non-crystalline InGaZnO4 formed by cooling at 270 kelvin per picosecond, Ga atom (bonded to 4 O; 3.41 Å from the defect) at interstitial H (charge -1; as a hydroxyl; nearest metals Zn at 2.5 Å, Ga at 2.8 Å, In at 2.9 Å, Zn at 3.0 Å and Ga at 3.1 Å)
functional: LAK on r²SCAN geometries
remark: such values missed their lab check; a learned potential made the glass; metals trap two of the electrons, and in HSE06 such forms are almost never as stable as charge +1; includes a lasting rearrangement of the glass
quadrupole coupling C_Q of ⁷¹Ga: 27.6 MHz